{"compound": "aqueous association reaction ZnCl(H₂O)₅⁺ + Cl⁻ = ZnCl₂(H₂O)₂⁰ + 3 H₂O", "method": "LC-ωPBE-D3(BJ)/SMD//B3LYP-D4 with no outer waters", "remark": "the same calculation in ωB97M-V/SMD missed its lab check; the method's mean absolute error on like measurements is 8.8 log units", "log10 of the complex formation constant at 25 °C": 13.0}
{"compound": "NH-covered Ru/Si-terminated RuSi(110) in the CsCl structure", "system": "0.97 nm² cell", "method": "RPBE//rev-vdW-DF2", "remark": "not checked against measurements", "mean reaction energy per adsorbate for forming the adlayer from NH₃(g) and H₂(g), at 1.0 nm⁻² [eV]": 0.49, "mean reaction energy per adsorbate for forming the adlayer from NH₃(g) and H₂(g), at 4.1 nm⁻² [eV]": 0.40}